| crystal | symmetry | measured | method | E_form [eV/atom] |
|---|---|---|---|---|
| PbPt2Te3 | P3m1 | - | GGA-PBE | -0.33 |
| In4SrP | Cmcm | - | r²SCAN | -0.40 |
| Ti4C3 | C2/m | - | r²SCAN | -0.94 |
| Cd2PdLi | Fm-3m | - | r²SCAN | -0.42 |
| InBiTeSe2 | P63mc | - | HSE06+D3 | -0.47 |
| IrMg2Si | P63/mmc | - | r²SCAN | -0.64 |
| Mo2AlRbO8 | P-3m1 | - | HSE | -2.29 |
| Al2MgTe3Se | R3m | - | r2SCAN+rVV10 | -0.79 |
| hexagonal K3Bi | P63/mmc | formation enthalpy -226.5 kJ/mol | r2SCAN+rVV10 | -0.51 |
| Hg2CaCl4 | P21/c | - | r2SCAN+rVV10 | -1.54 |
| ErPmCl6 | P-6 | - | r²SCAN | -2.62 |
| GaNb5Sb2 | I4/mcm | - | r²SCAN | -0.39 |
| TiK2S3 | Imm2 | - | r2SCAN+rVV10 | -1.53 |
| Tc2MoGe | Fm-3m | - | r²SCAN | -0.10 |
| Be(OH)2 | P-3m1 | Be(OH)2 (α): formation enthalpy -902.5 kJ/mol (298.15 K) | r2SCAN+rVV10 | -1.60 |
| GaCu3Te2I2 | P-4m2 | - | HSE | -0.40 |
| cotunnite SrF2 | - | SrF2 (Fm-3m): formation enthalpy -1215 kJ/mol (298 K) | r²SCAN | -4.21 |
| InNd3C | Pm-3m | - | r²SCAN | -0.47 |
| MoTiZnO6 | R3 | - | r²SCAN | -2.34 |
| AgSbSe2 | R-3m | AgSbSe2 (Fm-3m): formation enthalpy -91 kJ/mol (298 K, EMF) | r²SCAN | -0.21 |
| Zr2NI2 | P-3m1 | - | r2SCAN+rVV10 | -1.30 |
| LiAsTe2 | Cc | - | r²SCAN | -0.42 |
| KNbNiAs2 | I-4m2 | - | r2SCAN+rVV10 | -0.59 |
| BiSn2K2As | Pmc21 | - | HSE | -0.34 |